Calculated properties

At the harmonic transition-state theory on rev-vdW-DF2 level, the reaction HCOO* → CO2* + H* on Rh(111) precovered with 11.9 F per nm² (1.01 nm² cell) (remark: this method missed its lab check on clean surfaces' barriers; the barrier may be too high, as the path starts above the reactants' lowest state; the saddle is mainly another motion than the bond's breaking) shows a log10(k_1/s⁻¹), forward step, T = 200 °C of 2.8, a log10(k_1/s⁻¹), forward step, T = 300 °C of 4.6, a log10(k_1/s⁻¹), forward step, T = 400 °C of 5.9 and a lg(k_rev/s⁻¹) at 300 °C, site-normalised, unit coverages of -2.0.
According to ωB97X-D3(BJ), the pre-reactive complex in the gas-phase insertion reaction of HfCl4 with SiCl2 to give Hf(SiCl3)Cl3 (singlet) has an entropy minus the summed entropies of the isolated reactants, all at 1 bar and 298 K of -178.6 J/(mol K), a r_Hf–Cl (extra reactant–reactant bond) of 2.66 Å, a Mayer bond order for the additional inter-reactant Hf-Cl bond of 0.41 and a q_Hirshfeld (first reactant fragment) of -0.12 e.